1. FeNi₂ in #141: DFT-PBEsol compression modulus 220 GPa
2. CdSiP₂ chalcopyrite: DFT-PBEsol compression modulus 83 GPa [expt.: bulk modulus = 97 GPa (chalcopyrite)]
3. Hg2Zn3CdS2Se4 in P1: Stillinger-Weber (force field) compression modulus 66 GPa
4. Sc₄RuAg₃ in #123: PET-MAD-S 1.6 (machine-learned potential) compression modulus 89 GPa
5. KRhSeS in #12: DFT-HSE06 compression modulus 65 GPa
6. ordered InP₀.₇₅As₀.₂₅ in #156: DFT-PBEsol compression modulus 64 GPa
7. BiSbSeTe₂ in #166: MACE-MPA-0+D3(BJ) (machine-learned potential) compression modulus 36 GPa
8. Sr₂OTe in #63: DFT-PBEsol compression modulus 44 GPa
9. Nb2W2Mo3 in C2/m: DFT-PBEsol compression modulus 263 GPa
10. TiRh₂Co in #12: DFT-PBEsol compression modulus 248 GPa
11. Co2Pd2Ni5 in C2/m: MACE-MPA-0 (machine-learned potential) compression modulus 193 GPa
12. La₃RhPt₂Sn₃ in #189: PET-MAD-S 1.6 (machine-learned potential) compression modulus 86 GPa